Relaxed structures from a DFT study of C on Sb's site at the Al core of the 30° Shockley partial in AlSb (F-43m)

They can include metastable forms and reference structures, such as a clean host or a free molecule. Learned potentials proposed many of the starting structures, and made any amorphous part.

The defect in the dipole's cell (Al288CSb287, charge -1), relaxed in r2SCAN:
576
Lattice="23.3494 -21.4254 1.0394 22.1577 21.4254 -0.9375 0 0 17.4789" pbc="T T T"
Sb 13.613 10.271 -0.399
Al 31.301 11.125 -0.337
Al 16.151 11.165 -0.257
Sb 18.728 6.695 -0.21
Sb 26.313 6.667 -0.186
Al 28.83 7.549 -0.249
Al 21.262 7.568 -0.178
Sb 21.231 10.242 -0.188
Sb 28.793 10.222 -0.248
Al 23.758 11.124 -0.187
Sb 16.182 13.848 -0.225
Al 26.275 14.686 -0.18
Al 18.801 4.021 -0.14
Sb 23.756 13.799 -0.143
Al 18.726 14.715 -0.148
Sb 18.789 17.383 -0.053
Sb 26.299 17.363 -0.093
Al 24.014 0.434 0.037
Al 16.574 0.462 0.047
Al 21.325 18.277 -0.029
Sb 14.119 -0.487 0.137
Al 14.143 -3.171 0.3
Al 29.278 -3.113 0.252
Sb 31.965 -7.492 0.422
Sb 34.607 -3.731 0.439
Al 11.688 -6.875 0.498
Al 34.504 -6.469 0.527
Sb 11.714 -4.242 0.508
Sb 9.14 -7.642 0.639
Al 6.644 -3.155 0.773
Sb 6.691 -0.459 0.934
Al 4.238 0.485 1.048
Al 37.12 -2.399 1.099
Sb 44.896 -0.471 1.168
Al 42.387 0.413 1.223
Sb 4.603 3.143 1.324
Al 7.171 4.018 1.396
C 37.305 -0.399 1.471
Sb 7.238 6.701 1.496
Al 37.574 4.11 1.618
Sb 35.139 3.097 1.737
Sb 37.616 6.761 1.655
Al 9.789 7.569 1.699
Sb 12.438 3.08 1.826
Al 32.598 7.597 1.789
Sb 32.574 10.262 1.824
Al 12.348 11.211 1.755
Sb 14.909 6.695 1.868
Sb 30.098 6.673 1.925
Sb 17.425 10.268 1.939
Al 27.534 11.11 1.947
Sb 10.434 -0.67 1.999
Al 14.966 4.016 1.952
Al 30.168 3.995 1.979
Sb 22.527 6.674 2.016
Al 17.445 7.588 1.961
Al 25.051 7.556 2.001
Sb 25.014 10.23 1.995
Al 19.964 11.14 1.995
Sb 19.978 13.814 2.04
Sb 27.523 13.783 1.987
Sb 32.983 -0.408 2.075
Sb 20.076 3.121 2.068
Sb 27.659 3.105 2.058
Al 22.602 4.001 2.077
Al 22.506 14.701 2.055
Al 25.08 18.281 2.121
Sb 25.321 -0.456 2.218
Al 27.839 0.433 2.176
Al 20.244 0.451 2.243
Sb 22.558 17.375 2.152
Sb 17.734 -0.447 2.292
Al 12.818 0.451 2.253
Al 35.577 0.455 2.27
Sb 20.401 -18.328 2.402
Al 22.906 -17.397 2.361
Sb 22.986 -14.721 2.443
Al 22.994 -6.688 2.449
Sb 22.934 -4.013 2.376
Al 17.88 -3.122 2.405
Al 25.459 -3.127 2.38
Al 17.971 -13.814 2.506
Al 25.512 -13.823 2.453
Sb 17.979 -11.141 2.533
Sb 25.548 -11.144 2.482
Al 20.492 -10.253 2.485
Al 28.082 -10.25 2.529
Sb 20.474 -7.577 2.467
Sb 28.086 -7.572 2.498
Sb 15.379 -4.034 2.5
Sb 30.584 -3.991 2.474
Al 33.11 -3.046 2.512
Al 15.422 -6.712 2.551
Al 30.622 -6.666 2.575
Al 10.401 -3.287 2.621
Sb 33.172 -11.156 2.687
Al 12.939 -10.301 2.672
Sb 12.924 -7.635 2.709
Sb 35.72 -7.513 2.732
Al 7.877 -6.764 2.84
Al 38.247 -6.598 2.948
Sb 7.887 -4.097 2.907
Al 8.155 0.458 3.004
Sb 38.311 -3.902 3.053
Al 38.418 0.184 3.097
Al 40.893 -3.123 3.183
Sb 3.067 -0.461 3.243
Sb 41.035 -0.453 3.339
Al 0.567 0.454 3.305
Sb 8.496 3.087 3.565
Sb 38.764 2.95 3.675
Al 11.074 3.922 3.943
Al 33.911 4.076 3.913
Sb 11.073 6.629 3.915
Al 36.367 7.596 3.861
Sb 33.851 6.736 3.951
Al 13.607 7.576 4.027
Sb 13.609 10.274 3.968
Al 31.316 11.123 4.03
Sb 31.438 3.1 4.144
Al 28.839 7.56 4.116
Sb 28.8 10.233 4.121
Al 16.141 11.19 4.1
Sb 16.151 13.884 4.121
Sb 16.253 3.12 4.179
Al 18.789 4.012 4.234
Al 26.394 3.995 4.237
Sb 18.72 6.689 4.161
Sb 26.322 6.67 4.182
Al 21.255 7.567 4.194
Sb 21.229 10.242 4.182
Al 23.756 11.128 4.185
Sb 23.765 13.805 4.228
Al 18.706 14.718 4.222
Al 26.287 14.696 4.19
Al 31.645 0.411 4.265
Sb 23.879 3.109 4.27
Sb 18.769 17.389 4.333
Sb 26.339 17.377 4.276
Al 21.299 18.289 4.346
Sb 29.113 -0.452 4.374
Sb 21.544 -0.45 4.417
Al 24.053 0.438 4.392
Al 16.408 0.454 4.445
Sb 24.154 -18.293 4.542
Al 19.083 -17.462 4.575
Al 26.69 -17.387 4.556
Sb 26.775 -14.71 4.642
Al 21.709 -13.846 4.633
Sb 24.264 -7.582 4.642
Sb 19.153 -4.019 4.586
Sb 26.745 -4.016 4.585
Al 21.664 -3.123 4.552
Al 29.277 -3.115 4.624
Sb 13.878 -0.468 4.564
Sb 19.194 -14.765 4.666
Al 29.314 -13.82 4.71
Sb 21.745 -11.161 4.665
Sb 29.359 -11.137 4.728
Al 16.719 -10.267 4.73
Al 24.269 -10.261 4.663
Sb 16.699 -7.593 4.72
Al 19.21 -6.695 4.653
Al 26.796 -6.692 4.668
Al 14.1 -3.14 4.675
Sb 14.213 -11.171 4.828
Al 31.9 -10.241 4.849
Sb 31.921 -7.549 4.789
Sb 34.493 -3.905 4.773
Al 11.629 -6.704 4.878
Al 34.456 -6.597 4.892
Sb 11.592 -4.004 4.894
Sb 9.134 -7.63 5.01
Al 35.251 0.631 4.979
Al 6.707 -3.159 5.139
Sb 6.964 -0.473 5.245
Al 37.078 -3.101 5.29
Al 4.429 0.453 5.383
Sb 44.75 -0.45 5.544
Sb 37.54 -0.499 5.62
Al 42.226 0.45 5.603
Sb 4.629 3.126 5.684
Al 7.186 4.004 5.747
Al 37.613 4.001 5.879
Sb 7.244 6.687 5.854
Sb 35.135 3.123 6.043
Sb 37.633 6.681 6.002
Al 9.79 7.557 6.065
Al 12.342 11.189 6.134
Sb 12.395 3.054 6.22
Sb 14.894 6.679 6.242
Al 32.606 7.575 6.166
Sb 32.578 10.245 6.195
Al 14.942 3.993 6.331
Al 30.166 3.994 6.314
Sb 30.098 6.671 6.29
Al 17.432 7.586 6.327
Sb 17.414 10.27 6.298
Al 27.532 11.106 6.318
Sb 33.072 -0.382 6.415
Sb 20.081 3.123 6.435
Sb 27.658 3.101 6.422
Al 22.606 4.002 6.444
Sb 22.528 6.675 6.383
Al 25.052 7.554 6.367
Sb 25.012 10.228 6.364
Al 19.957 11.137 6.363
Sb 19.971 13.813 6.402
Sb 27.516 13.778 6.364
Al 22.501 14.705 6.417
Al 27.827 0.428 6.545
Sb 22.559 17.383 6.509
Al 25.082 18.288 6.476
Sb 17.761 -0.452 6.594
Sb 25.31 -0.459 6.594
Al 20.263 0.452 6.575
Al 22.878 -17.4 6.73
Al 25.456 -3.13 6.75
Sb 20.351 -18.302 6.761
Sb 22.975 -14.722 6.812
Al 25.502 -13.82 6.824
Sb 20.471 -7.582 6.841
Al 22.991 -6.691 6.821
Sb 15.381 -4.041 6.841
Sb 22.932 -4.015 6.75
Sb 30.606 -3.982 6.84
Al 17.881 -3.126 6.759
Al 12.661 0.433 6.806
Al 17.97 -13.831 6.863
Sb 17.977 -11.154 6.904
Sb 25.544 -11.141 6.852
Al 20.491 -10.258 6.855
Al 28.079 -10.249 6.902
Sb 28.087 -7.568 6.869
Al 15.428 -6.718 6.906
Al 30.625 -6.664 6.948
Al 33.141 -3.027 6.876
Al 12.938 -10.306 7.01
Sb 12.927 -7.641 7.006
Sb 33.166 -11.173 7.058
Sb 35.711 -7.544 7.119
Al 7.87 -6.774 7.218
Al 10.374 -3.284 7.197
Sb 7.864 -4.111 7.314
Al 38.257 -6.682 7.378
Sb 38.3 -4.009 7.509
Sb 3.084 -0.449 7.529
Al 40.859 -3.134 7.572
Al 0.571 0.457 7.611
Al 7.991 0.484 7.562
Sb 10.363 -0.663 7.811
Sb 41.061 -0.462 7.839
Al 38.557 0.451 7.944
Sb 8.454 3.114 7.958
Sb 38.767 3.129 8.112
Al 36.377 7.571 8.207
Al 11.049 3.933 8.328
Al 33.9 3.985 8.272
Sb 11.061 6.633 8.291
Sb 33.872 6.67 8.317
Sb 13.608 10.263 8.346
Al 13.6 7.569 8.402
Al 31.306 11.114 8.39
Sb 16.274 3.123 8.546
Sb 31.406 3.115 8.503
Sb 18.722 6.705 8.529
Sb 26.316 6.663 8.55
Al 28.835 7.544 8.484
Sb 28.795 10.218 8.488
Al 16.151 11.151 8.489
Sb 16.175 13.829 8.529
Al 31.667 0.453 8.556
Sb 23.876 3.104 8.639
Al 18.798 4.029 8.599
Al 26.394 3.989 8.603
Al 21.258 7.572 8.562
Sb 21.224 10.246 8.552
Al 23.752 11.128 8.553
Sb 23.748 13.804 8.597
Al 18.717 14.707 8.597
Al 26.269 14.689 8.56
Sb 26.293 17.366 8.648
Sb 29.139 -0.451 8.721
Sb 18.779 17.381 8.701
Al 21.316 18.284 8.718
Sb 21.503 -0.45 8.791
Al 24.022 0.432 8.761
Al 16.572 0.463 8.787
Sb 24.15 -18.293 8.9
Al 26.69 -17.393 8.911
Al 21.652 -3.123 8.921
Sb 14.115 -0.487 8.877
Al 19.123 -17.41 8.975
Sb 19.205 -14.728 9.045
Sb 26.775 -14.715 9.002
Al 21.721 -13.83 9.008
Sb 21.752 -11.151 9.037
Al 24.274 -10.256 9.036
Sb 24.268 -7.578 9.012
Al 19.197 -6.694 9.024
Al 26.797 -6.689 9.038
Sb 19.136 -4.017 8.957
Sb 26.75 -4.013 8.953
Al 14.143 -3.171 9.04
Al 29.283 -3.117 8.987
Al 29.317 -13.834 9.073
Sb 29.357 -11.148 9.097
Al 16.709 -10.272 9.097
Sb 16.683 -7.594 9.091
Sb 14.198 -11.173 9.188
Al 31.896 -10.248 9.218
Sb 31.914 -7.555 9.163
Al 11.689 -6.877 9.241
Sb 11.714 -4.244 9.25
Sb 34.466 -3.9 9.162
Al 34.447 -6.6 9.27
Sb 9.142 -7.65 9.373
Al 6.639 -3.153 9.514
Al 37.024 -3.064 9.694
Sb 6.674 -0.457 9.675
Al 4.215 0.483 9.79
Sb 44.874 -0.46 9.925
Al 42.37 0.445 10.008
Sb 37.23 -0.412 10.147
Sb 4.59 3.14 10.065
Al 7.162 4.013 10.137
Sb 7.23 6.694 10.237
Al 37.576 4.047 10.349
Sb 37.622 6.713 10.391
Al 9.783 7.558 10.443
Sb 35.069 3.227 10.513
Al 32.604 7.587 10.507
Al 12.341 11.191 10.507
Sb 12.437 3.08 10.568
Sb 14.907 6.697 10.612
Sb 32.578 10.253 10.551
Sb 10.429 -0.67 10.737
Al 14.965 4.017 10.694
Al 30.17 3.99 10.712
Sb 30.104 6.667 10.658
Al 17.443 7.593 10.707
Al 25.053 7.553 10.737
Sb 25.015 10.227 10.73
Sb 17.419 10.274 10.695
Al 19.96 11.141 10.739
Al 27.535 11.108 10.683
Sb 27.522 13.781 10.723
Sb 32.757 -0.453 10.836
Sb 20.077 3.121 10.804
Sb 27.66 3.102 10.791
Al 22.604 3.999 10.814
Sb 22.528 6.673 10.752
Sb 19.971 13.817 10.787
Al 22.5 14.705 10.797
Sb 25.316 -0.459 10.946
Al 27.833 0.43 10.894
Sb 22.551 17.381 10.897
Al 25.074 18.284 10.864
Sb 17.737 -0.448 11.029
Al 12.815 0.451 10.994
Al 20.248 0.451 10.977
Sb 20.378 -18.3 11.144
Al 22.899 -17.398 11.106
Sb 22.935 -4.014 11.114
Al 17.88 -3.124 11.143
Al 25.46 -3.13 11.118
Sb 22.983 -14.721 11.184
Al 17.97 -13.823 11.247
Al 25.51 -13.827 11.194
Sb 25.543 -11.148 11.223
Al 20.492 -10.256 11.225
Sb 20.472 -7.58 11.206
Sb 28.074 -7.58 11.24
Al 22.993 -6.689 11.189
Sb 15.379 -4.038 11.239
Sb 30.571 -4.006 11.219
Sb 17.977 -11.148 11.273
Al 28.076 -10.258 11.271
Al 15.424 -6.717 11.289
Al 30.609 -6.681 11.324
Al 33.101 -3.072 11.285
Sb 33.163 -11.171 11.432
Al 12.948 -10.319 11.409
Sb 12.928 -7.649 11.447
Al 10.399 -3.286 11.359
Al 35.079 0.697 11.365
Sb 35.714 -7.539 11.492
Al 7.878 -6.77 11.573
Sb 7.887 -4.101 11.643
Al 8.15 0.459 11.74
Al 38.261 -6.673 11.751
Sb 38.304 -3.997 11.876
Al 40.872 -3.142 11.941
Sb 3.047 -0.457 11.993
Al 0.541 0.453 12.073
Sb 41.117 -0.475 12.184
Sb 8.495 3.087 12.303
Al 38.614 0.38 12.381
Sb 38.782 3.086 12.509
Al 36.38 7.569 12.609
Al 11.073 3.922 12.684
Al 33.865 4.169 12.7
Sb 11.073 6.629 12.659
Sb 33.832 6.807 12.713
Sb 13.609 10.276 12.722
Al 13.607 7.577 12.773
Al 31.319 11.117 12.762
Sb 16.255 3.119 12.918
Sb 31.421 3.106 12.892
Sb 18.722 6.686 12.901
Sb 26.325 6.667 12.918
Al 21.257 7.564 12.932
Al 28.844 7.555 12.852
Sb 21.231 10.239 12.92
Sb 28.802 10.23 12.856
Al 23.759 11.125 12.921
Al 16.142 11.189 12.873
Sb 16.151 13.881 12.934
Al 26.29 14.694 12.927
Al 31.52 0.412 13.036
Sb 23.882 3.108 13.007
Al 18.792 4.009 12.973
Al 26.398 3.991 12.975
Sb 23.768 13.802 12.963
Al 18.705 14.719 12.976
Sb 26.341 17.375 13.011
Sb 29.022 -0.461 13.135
Al 24.057 0.437 13.13
Sb 18.759 17.39 13.091
Al 21.292 18.289 13.097
Sb 21.547 -0.451 13.153
Al 16.411 0.453 13.182
Sb 24.141 -18.293 13.291
Al 26.681 -17.389 13.299
Sb 19.153 -4.021 13.324
Sb 26.739 -4.021 13.329
Al 21.664 -3.124 13.29
Sb 13.88 -0.469 13.301
Al 19.126 -17.419 13.356
Sb 19.205 -14.735 13.42
Sb 26.771 -14.711 13.384
Al 21.721 -13.833 13.379
Sb 21.748 -11.152 13.408
Al 24.272 -10.258 13.406
Sb 24.261 -7.581 13.384
Al 19.21 -6.696 13.393
Al 26.792 -6.695 13.413
Al 14.1 -3.142 13.412
Al 29.27 -3.12 13.373
Al 29.312 -13.82 13.452
Sb 29.358 -11.136 13.471
Al 16.721 -10.27 13.472
Sb 16.7 -7.596 13.459
Sb 31.92 -7.544 13.535
Sb 34.485 -3.885 13.543
Sb 14.221 -11.191 13.568
Al 31.899 -10.237 13.591
Al 11.63 -6.708 13.61
Al 34.453 -6.583 13.641
Sb 11.593 -4.006 13.629
Sb 9.135 -7.635 13.743
Al 6.709 -3.162 13.875
Sb 6.969 -0.475 13.982
Al 35.125 0.699 13.983
Al 37.059 -3.047 14.085
Al 4.438 0.455 14.118
Sb 44.748 -0.452 14.339
Sb 4.634 3.13 14.422
Al 42.215 0.435 14.465
Al 7.19 4.011 14.486
Sb 7.249 6.696 14.594
Sb 37.4 -0.446 14.678
Al 37.604 4.008 14.75
Sb 35.092 3.231 14.833
Sb 37.633 6.687 14.781
Al 9.795 7.571 14.806
Al 32.591 7.605 14.936
Sb 32.571 10.268 14.945
Al 12.347 11.222 14.879
Sb 12.397 3.053 14.959
Sb 14.897 6.676 14.983
Sb 30.093 6.675 15.036
Sb 17.424 10.257 15.05
Al 14.944 3.991 15.071
Al 30.161 3.998 15.072
Sb 22.531 6.673 15.121
Al 17.437 7.576 15.071
Al 25.056 7.552 15.104
Sb 25.015 10.226 15.101
Al 19.963 11.132 15.103
Al 27.536 11.104 15.054
Sb 19.982 13.807 15.144
Sb 27.519 13.775 15.1
Sb 32.941 -0.38 15.182
Sb 20.084 3.12 15.173
Sb 27.652 3.105 15.17
Al 22.609 3.999 15.183
Al 22.51 14.698 15.156
Sb 22.568 17.373 15.245
Al 25.089 18.285 15.213
Sb 17.765 -0.453 15.332
Sb 25.29 -0.46 15.349
Al 20.267 0.45 15.314
Al 27.798 0.433 15.322
Sb 20.349 -18.311 15.539
Al 22.877 -17.401 15.488
Sb 22.928 -4.016 15.491
Al 17.882 -3.127 15.497
Al 25.451 -3.131 15.493
Al 12.664 0.432 15.545
Sb 22.975 -14.723 15.559
Al 17.971 -13.827 15.624
Al 25.502 -13.818 15.568
Sb 25.547 -11.139 15.594
Al 20.49 -10.258 15.6
Al 28.082 -10.244 15.645
Sb 20.469 -7.581 15.583
Sb 28.091 -7.564 15.612
Al 15.428 -6.716 15.644
Al 22.989 -6.692 15.563
Sb 15.382 -4.04 15.579
Sb 30.61 -3.971 15.589
Sb 17.977 -11.151 15.651
Al 12.939 -10.303 15.743
Sb 12.927 -7.639 15.74
Al 30.629 -6.65 15.695
Al 33.15 -3.011 15.67
Sb 33.174 -11.154 15.8
Sb 35.723 -7.5 15.868
Al 10.375 -3.284 15.933
Al 7.874 -6.778 15.954
Sb 7.866 -4.114 16.051
Al 38.243 -6.563 16.163
Al 40.839 -3.101 16.321
Sb 3.116 -0.454 16.27
Al 7.998 0.486 16.298
Sb 38.25 -3.86 16.367
Al 0.613 0.455 16.361
Sb 10.367 -0.664 16.549
Sb 40.881 -0.432 16.653
Sb 8.459 3.117 16.695
Sb 38.719 3.005 16.951
Sb 11.065 6.638 17.029
Al 36.363 7.607 16.96
Al 11.052 3.937 17.065
Al 33.899 4.019 17.08
Sb 33.862 6.699 17.083
Al 13.603 7.575 17.139
Al 38.238 0.286 17.272
Sb 16.276 3.12 17.284
Sb 31.408 3.123 17.26
Al 31.663 0.457 17.375
Sb 23.874 3.106 17.382
Al 26.391 3.993 17.351
Sb 21.498 -0.449 17.537
Sb 29.136 -0.446 17.489
Sb 24.171 -18.292 17.643
Al 26.706 -17.384 17.651
Sb 26.788 -14.704 17.743
Sb 19.136 -4.014 17.697
Sb 26.746 -4.013 17.694
Al 21.651 -3.122 17.662
Al 19.073 -17.467 17.751
Sb 19.187 -14.769 17.795
Al 21.703 -13.849 17.752
Al 29.33 -13.814 17.813
Sb 21.745 -11.164 17.778
Sb 29.379 -11.123 17.837
Al 16.708 -10.263 17.84
Al 24.269 -10.262 17.776
Sb 16.682 -7.587 17.832
Sb 24.265 -7.582 17.752
Al 19.197 -6.691 17.765
Al 26.796 -6.689 17.779
Sb 14.192 -11.146 17.93
Al 31.921 -10.2 17.957
